Simulation summary

a-InGaZnO4 (low density, 5.53 g/cc), O atom (bonded to 1 In and 2 Ga at 1.83 to 2.22 Å), pristine, quenched model 4
functional: LAK on r2SCAN geometries
remark: such values missed their lab check; a learned potential made the glass
C_Q (e²qQ/h) of ¹⁷O: 5.16 MHz